B3LYP-D4/C-PCM with 12 explicit outer waters run on aqueous species Au(C2H4NO2)(OH)(H2O)⁺, square planar, singlet, ligand bound by 1 amine N and 1 carboxyl O; ligand, in any protonation state: glycinate finished: average Au–O(carboxyl) bond length = 2.000 Å, avg. d(Au–N_amine) = 2.021 Å, mean Au–O(hydroxo) distance = 1.980 Å, mean gold–oxygen distance for inner-sphere water ligands = 2.044 Å, number of solute–outer water hydrogen bonds with the solute as donor = 5, number of hydrogen bonds accepted from outer-sphere water molecules = 3